Simulation summary

At the r2SCAN+rVV10 level, Gd₇CoI₁₂ (space group P1, no. 1) (calculated at 300 K) shows a frequency below which heat is carried (50%) of 21 cm-1 and a frequency below which heat is carried (90%) of 48 cm-1.